DFT results

We ran GGA-PBEsol on a (101)-oriented surface of V5GaGe2 in #140 (film 8.5 angstroms in thickness) and found that its vacuum work function is 4.41 eV.

We ran GGA-PBEsol on a (001)-oriented surface of Ti2NbIn in #63 (film 9.4 angstroms in thickness) and found that its vacuum work function is 4.40 eV.

When a (10-10) film of La6In2Sb (about 8 Å thick (on the ordered crystal's own axes), with Zn for the outermost In) is calculated with r²SCAN, the vacuum work function is 2.85 eV.

We ran HSE06 on a (100)-oriented surface of V3W3Mo2 in #71 (film 7.7 angstroms in thickness) and found that its vacuum work function is 3.92 eV.

When a (101)-oriented surface of Pt4PdNi5 in #123 (film 10.6 angstroms in thickness) is calculated with vdW-DF2 (remark: doubtful: the cells may differ in a second way, such as a distortion that only some of them made, so their differences needn't come from the stated change), the vacuum work function is 5.37 eV.

We ran GGA-PBEsol on a (110)-oriented surface of W3Mo4 in #12 (film 12.9 angstroms in thickness) and found that its vacuum work function is 4.45 eV.

We ran r²SCAN on a (100)-oriented surface of MnPt2Cu6 in #12 (film 21.0 angstroms in thickness) (remark: not the ground state) and found that its vacuum work function is 4.28 eV.

When the (111) surface of Zr6In2N in Fm-3m (10.3 Å film) is calculated with optPBE-vdW, the vacuum work function is 4.20 eV.

When a (10-11)-oriented surface of HfFe6Sn6 in #191 (film 12.2 angstroms in thickness) is calculated with r²SCAN (remark: not the ground state), the vacuum work function is 4.35 eV.

We ran HSE06 on the (101) surface of Ta4VMo in P4/mmm (12.1 Å film) and found that its vacuum work function is 3.75 eV.

We ran r²SCAN on a neutral S vacancy (next to 1 Pt and 2 Sn) in a sheet of TaSnPtS6 (27-atom cell) (remark: doubtful) and found that its vacuum work function is 5.34 eV.

When a (110)-oriented surface of LaNiBi in #216 (film 7.0 angstroms in thickness) is calculated with rMS-RPBEl, the vacuum work function is 3.24 eV.

When a (110)-oriented surface of ordered Mg0.5Zn0.5La in #225 (film 5.4 angstroms in thickness) is calculated with r²SCAN, the vacuum work function is 3.13 eV.

We ran r2SCAN+SOC on a (10-10)-oriented surface of Mg3RhPt2 in #164 (film 3.8 angstroms in thickness) and found that its vacuum work function is 3.48 eV.

When the (10-11) surface of UB2 in P6/mmm (11.0 Å film) is calculated with HSE06, the vacuum work function is 3.17 eV. In experiments on UB2 (P6/mmm), the work function is 3.3 eV (extrapolated to 0 K from linear high-temperature dependence).

We ran r²SCAN on the (010) surface of Sr3PdP4 in Immm (13.6 Å film) and found that its vacuum work function is 3.29 eV.

When a (100)-oriented surface of RhPt3 in #139 (film 9.7 angstroms in thickness) is calculated with r²SCAN, the vacuum work function is 5.57 eV.

We ran GGA-PBEsol on the (110) surface of Au2GaSb in I-42d (6.4 Å film) (remark: doubtful: the cell's symmetry or starting geometry may have kept it from a lower structure) and found that its vacuum work function is 4.65 eV.

When a (101)-oriented surface of TiAu2 in #139 (film 6.3 angstroms in thickness) is calculated with r²SCAN, the vacuum work function is 4.72 eV.

We ran r²SCAN on the (001) surface of AgAl in Pmmn (18.9 Å film) and found that its vacuum work function is 4.02 eV.

We ran optPBE-vdW on a (100)-oriented surface of YNbSi in #139 (film 7.9 angstroms in thickness) and found that its vacuum work function is 3.72 eV.

We ran GGA-PBEsol on a (101)-oriented surface of FeCo4Ga5 in #123 (film 11.1 angstroms in thickness) and found that its vacuum work function is 4.23 eV.

When a (100) slab of SrAg2GaSi (thickness ≈ 9 Å, indices referred to the ordered cell, Au substituted for the outermost Ag) is calculated with GGA-PBEsol, the vacuum work function is 3.60 eV.

When a (110)-oriented surface of ScTa4Fe5 in #123 (film 8.6 angstroms in thickness) is calculated with HSE06 (remark: doubtful), the vacuum work function is 4.36 eV.